Computed values

Within HISS, a near-interface arsenic vacancy in the Al2O3/In-terminated InAs(001) stack (2.0 Å into the InAs from interface 1, the upper cation-terminated (001) face of InAs against Al2O3, at a site bonded to 4 In) (remark: one site in one model; a metastable level in HSE06; includes a wider rearrangement of the stack; the defect moves or rebonds away from this site; not converged with the cell's size; the same calculation in HSE06 missed its lab check) is found to have a thermodynamic charge-state transition energy (+3/+2) from the valence band top of InAs of 0.54 eV.